Calculated properties

Within r²SCAN+rVV10, tetragonal (P42/nmc) Hf0.5Zr0.5O2 with Fe on 18.8% of the cation sites and compensating vacancies on 4.69% of the O sites (stress-free, one quasi-random Hf13Zr13Fe6O61 cell) (remark: the tetragonal cell is distorted, and is tetragonal only on average) is found to have a mean Bader charge of Fe of 1.86 e, a mean Bader charge of Hf of 2.73 e, a mean Bader charge of Zr of 2.68 e and a mean Bader charge of O of -1.33 e.